{"compound": "alpha-Al2O3", "space_group": "R-3c", "system": "F on O's site, charge 0, spin 1/2, about C2 symmetry, nucleus: Al with 6 O at 1.86 to 1.99 Å, 3.51 Å from the atom with the most spin, mean of 2 alike", "method": "r2SCAN on HSE06 geometries", "remark": "this charge is never the stable one", "quadrupole coupling constant C_Q(²⁷Al) [MHz]": 1.97, "Voronoi spin population of the atom [electrons]": 0.004}